Simulation summary

We ran PBEsol on Rb2ZnF4 (I4/mmm) (cell parameters taken from Rb2CdF4) (remark: without LO-TO splitting) and found that its highest Γ-point phonon frequency is 413 cm-1. When MoW3O12 (Pm) (+0.8% biaxial strain in the (001) plane) is calculated with HSE06 (remark: without LO-TO splitting), the highest Γ-point phonon frequency is 1066 cm-1. We ran PBEsol on SrCo3Ga2 (P6/mmm) (remark: without LO-TO splitting) and found that its highest Γ-point phonon frequency is 301 cm-1. We ran PET-MAD-S 1.6 (machine-learned potential) on Hf2GaSb3 (P-4m2) (remark: without LO-TO splitting) and found that its highest Γ-point phonon frequency is 183 cm-1.